W2YCsO8 [P-3m1, trigonal]
functional: r²SCAN shifted to the HSE06 gap
refractive index at long wavelengths: 1.70
electronic permittivity: 2.90
refractive index at 589 nm: 1.73
birefringence at long wavelengths: 0.038
birefringence at 589 nm: 0.040
Abbe number: 40

Li2AsHS4 [Pmn21, orthorhombic]
functional: r²SCAN shifted to the HSE06 gap
refractive index at long wavelengths: 2.06
electronic permittivity: 4.25
refractive index at 589 nm: 2.15
birefringence at long wavelengths: 0.023
birefringence at 589 nm: 0.013
Abbe number: 14

C14H14Cl2N2OZn [P-1, triclinic]
functional: r²SCAN+rVV10 shifted to the HSE06 gap
refractive index at long wavelengths: 1.88
electronic permittivity: 3.53
refractive index at 589 nm: 2.04
birefringence at long wavelengths: 0.577
birefringence at 589 nm: 0.888
onset of direct absorption at 1 per μm: 2.81 eV

Sr2RbCsAs2 [P4mm, tetragonal]
functional: r²SCAN+rVV10 shifted to the HSE06 gap
refractive index at long wavelengths: 2.39
electronic permittivity: 5.72
refractive index at 589 nm: 2.85
birefringence at long wavelengths: 0.007
birefringence at 589 nm: 0.001
onset of direct absorption at 1 per μm: 2.20 eV

PuCaLi2S4 [I-4m2, tetragonal]
functional: r²SCAN shifted to the HSE06 gap
refractive index at long wavelengths: 2.47
electronic permittivity: 6.11
refractive index at 589 nm: 2.90
birefringence at long wavelengths: 0.171
birefringence at 589 nm: 0.331
onset of direct absorption at 1 per μm: 1.78 eV

CH2CoO3 [R-3]
functional: r²SCAN+U+rVV10 shifted to the HSE06 gap
refractive index at long wavelengths: 1.62
electronic permittivity: 2.63
refractive index at 589 nm: 1.64
birefringence at long wavelengths: 0.052
birefringence at 589 nm: 0.056
Abbe number: 42

MgAlF5 [Immm]
functional: r²SCAN shifted to the HSE06 gap
refractive index at long wavelengths: 1.36
electronic permittivity: 1.85
refractive index at 589 nm: 1.36
birefringence at long wavelengths: 0.012
birefringence at 589 nm: 0.012
Abbe number: 140

CdIrRbH6 [P312, trigonal]
functional: r²SCAN shifted to the HSE06 gap + SOC
refractive index at long wavelengths: 1.90
electronic permittivity: 3.63
refractive index at 589 nm: 1.95
birefringence at long wavelengths: 0.141
birefringence at 589 nm: 0.165
Abbe number: 25

AlK2F5 [P4/mmm, tetragonal]
functional: r²SCAN shifted to the HSE06 gap
refractive index at long wavelengths: 1.35
electronic permittivity: 1.82
refractive index at 589 nm: 1.35
birefringence at long wavelengths: 0.007
birefringence at 589 nm: 0.008
Abbe number: 130

double perovskite MgLa2GeO6
functional: r²SCAN shifted to the HSE06 gap
refractive index at long wavelengths: 2.01
electronic permittivity: 4.05
refractive index at 589 nm: 2.05
birefringence at long wavelengths: 0.037
birefringence at 589 nm: 0.038
Abbe number: 46

C12H12NaO12Yb [C2221, orthorhombic]
functional: r²SCAN+rVV10 shifted to the HSE06 gap
refractive index at long wavelengths: 1.60
electronic permittivity: 2.56
refractive index at 589 nm: 1.62
birefringence at long wavelengths: 0.158
birefringence at 589 nm: 0.172
Abbe number: 48

Ba3CaSb2O9 [P-3m1]
functional: r²SCAN shifted to the HSE06 gap
refractive index at long wavelengths: 1.96
electronic permittivity: 3.85
refractive index at 589 nm: 2.01
birefringence at long wavelengths: 0.007
birefringence at 589 nm: 0.011
Abbe number: 29

SnBe2GeP4 [I-4, tetragonal]
functional: r²SCAN shifted to the HSE06 gap
refractive index at long wavelengths: 3.06
electronic permittivity: 9.38
refractive index at 589 nm: 3.39
birefringence at long wavelengths: 0.078
birefringence at 589 nm: 0.111
onset of direct absorption at 1 per μm: 2.70 eV

Bi2BrF5 [Immm]
functional: r²SCAN shifted to the HSE06 gap
refractive index at long wavelengths: 2.01
electronic permittivity: 4.04
refractive index at 589 nm: 2.07
birefringence at long wavelengths: 0.268
birefringence at 589 nm: 0.319
Abbe number: 23

ScAgLa2Te5 [Cmc21, orthorhombic]
functional: r²SCAN+rVV10 shifted to the HSE06 gap
refractive index at long wavelengths: 3.40
electronic permittivity: 11.6
refractive index at 589 nm: 4.06
birefringence at long wavelengths: 0.044
birefringence at 589 nm: 0.473
onset of direct absorption at 1 per μm: 1.13 eV

Ta2CrCa2O8 [P-1, triclinic]
functional: r²SCAN+U shifted to the HSE06 gap
refractive index at long wavelengths: 2.00
electronic permittivity: 4.01
refractive index at 589 nm: 2.05
birefringence at long wavelengths: 0.088
birefringence at 589 nm: 0.094
Abbe number: 30

CsBaNpO4 [I4mm]
functional: r²SCAN shifted to the HSE06 gap
refractive index at long wavelengths: 1.91
electronic permittivity: 3.66
refractive index at 589 nm: 1.95
birefringence at long wavelengths: 0.096
birefringence at 589 nm: 0.090
Abbe number: 29

EuSnF7 [P21]
functional: r²SCAN shifted to the HSE06 gap
refractive index at long wavelengths: 1.42
electronic permittivity: 2.01
refractive index at 589 nm: 1.42
birefringence at long wavelengths: 0.018
birefringence at 589 nm: 0.020
Abbe number: 99

Er2BaSi3O10 [P21/m, monoclinic]
functional: r²SCAN shifted to the HSE06 gap
refractive index at long wavelengths: 1.71
electronic permittivity: 2.94
refractive index at 589 nm: 1.73
birefringence at long wavelengths: 0.021
birefringence at 589 nm: 0.022
Abbe number: 66

VPO5H [C2/c, monoclinic]
functional: r²SCAN+U shifted to the HSE06 gap
refractive index at long wavelengths: 1.98
electronic permittivity: 3.92
refractive index at 589 nm: 2.06
birefringence at long wavelengths: 0.128
birefringence at 589 nm: 0.157
Abbe number: 15

In2CeTlCl6 [R3, rhombohedral]
functional: r²SCAN+U shifted to the HSE06 gap
refractive index at long wavelengths: 1.80
electronic permittivity: 3.22
refractive index at 589 nm: 1.83
birefringence at long wavelengths: 0.014
birefringence at 589 nm: 0.015
Abbe number: 33

BiSrS2F [P4/nmm, tetragonal]
functional: r²SCAN+rVV10 shifted to the HSE06 gap
refractive index at long wavelengths: 3.21
electronic permittivity: 10.3
refractive index at 589 nm: 3.91
birefringence at long wavelengths: 0.975
birefringence at 589 nm: 1.617
onset of direct absorption at 1 per μm: 1.22 eV

UTh4O10 [R-3m, rhombohedral]
functional: r²SCAN+U shifted to the HSE06 gap
refractive index at long wavelengths: 2.08
electronic permittivity: 4.31
refractive index at 589 nm: 2.12
birefringence at long wavelengths: 0.015
birefringence at 589 nm: 0.024
onset of direct absorption at 1 per μm: 2.67 eV

K8I3BrCl4 [R-3m, rhombohedral]
functional: r²SCAN+rVV10 shifted to the HSE06 gap
refractive index at long wavelengths: 1.64
electronic permittivity: 2.69
refractive index at 589 nm: 1.67
birefringence at long wavelengths: 0.005
birefringence at 589 nm: 0.005
Abbe number: 35